DFT results

With MACE-MPA-0 (machine-learned potential), we obtain for ordered In0.5Al1.5O3 [R-3] (R-3-ordered, unlike-pair fraction 50%) a formation energy of -2.73 eV atom⁻¹.
With PBE, we obtain for BaAgNiP2 [I-4m2] (remark: doubtful: it includes the strain energy of another functional's geometry) a formation energy of -0.45 eV atom⁻¹.